DFT results

Task: estimate the DFT-PBEsol result for ZrAuZn4 [P6/mmm, no. 191] (remark: without LO-TO splitting).
Answer: ω_max(Γ) 228 1/cm

Task: estimate the vdW-DF2 result for RhCuAs [F-43m, no. 216].
Answer: electronic DOS in a window of about ±0.2 eV centered on the Fermi energy 0.650 states/eV per atom and mean carrier speed at the Fermi energy 5.982 10⁵ m/s

Task: estimate the MACE-MPA-0 (machine-learned potential) result for TlSbF4 [C2] (+1% biaxial strain in the (001) plane).
Answer: frequency of the lowest Γ-point optical mode (negative values denote imaginary frequencies) 32.99 1/cm

Task: estimate the SG4 result for Nb5Mo3C4 [Cm].
Answer: cell volume per atom 13 Å^3/atom